DFT results

[optPBE-vdW] Co2Pd5Ni5 in C2/m: density of states within about 0.4 eV of the Fermi energy = 1.336 states/eV per atom, spin polarization near the Fermi level = -59.69 %, largest local spin magnetic moment μ_spin = 1.882 Bohr magnetons
[DFT (PBEsol)] MgBeZn2S4 in I-42m: static εr = 8.2
[MN15-L] Ti2In3 in P4/m: theoretical electronic band gap = 0.00 eV
[SevenNet-0+D3(BJ) (machine-learned potential)] NaLaHf2O6 in R3: elastic constant C11 = 274.1 GPa, elastic constant C12 = 125.9 GPa, elastic constant C13 = 93.21 GPa, elastic constant C33 = 179.6 GPa, elastic constant C44 = -93.33 GPa
[DFT (PBEsol)] AgBGeS4 in I-4: incompressibility = 58 GPa
[PBEsol+SOC] ErAlB2O6 in R-3: largest local spin magnetic moment μ_spin = 2.717 Bohr magnetons, maximum absolute m_orb over all atomic sites = 3.121 Bohr magnetons
[v2-sregTM] WCo6Al5 in Cmmm, antiferromagnetic order between adjacent (001) planes: density of states within about 0.4 eV of the Fermi energy = 0.510 states/eV per atom, largest local spin magnetic moment μ_spin = 0.707 Bohr magnetons
[r2SCAN meta-GGA] Mg4La2PtCd in Amm2: Debye temperature from elastic constants = 234.7 K
[PET-OMat-S (machine-learned potential)] Ru2VO6 in P42/mnm (remark: doubtful: it relaxed to a cell whose proportions differ from the given one's by over 8%): incompressibility = 217 GPa
[DFT (PBEsol)] La2MnFe3As4 in P-4m2 (remark: not the ground state): theoretical electronic band gap = 0.00 eV
[MACE-MPA-0 (machine-learned potential)] CuAg in P2_1/m (remark: doubtful): Hill shear modulus = 21.90 GPa, Hill-averaged Young's modulus = 61.35 GPa, Poisson's ratio from the Hill-averaged bulk and shear moduli = 0.400, longitudinal sound speed in the polycrystalline material = 3.739 km/s, transverse elastic wave velocity in the polycrystal = 1.524 km/s, Debye temperature from elastic constants = 207.8 K
[HSEsol] hafnium titanate (HfTiO4) in Pm: theoretical direct gap Eg,dir = 4.227 eV, reciprocal of the direction-averaged inverse hole effective mass = 1.189 m0, Hill shear modulus = 106.8 GPa, Hill-averaged Young's modulus = 281.9 GPa, Poisson's ratio from the Hill-averaged bulk and shear moduli = 0.319, longitudinal sound speed in the polycrystalline material = 7.073 km/s
[PBEsol+DMFT] CoMn in P4/mmm: maximum dynamically screened moment of a d shell in the paramagnetic state = 1.144 Bohr magnetons, maximum instantaneous local moment of a d shell = 2.317 Bohr magnetons, quasiparticle mass enhancement 1/Z = 2.277
[r2SCAN meta-GGA] Ca2AuO2I in R-3m, biaxially strained by -0.75% in the (10-10) plane: strain perpendicular to the (10-10) plane = 0.584 %
[PET-OMat-S (machine-learned potential)] PtTa2O6 in P42/mnm: incompressibility = 183 GPa
[DFT (PBEsol)] NaGaO2 in P63/mmc (remark: without LO-TO splitting): highest Γ-point phonon frequency = 650 cm⁻¹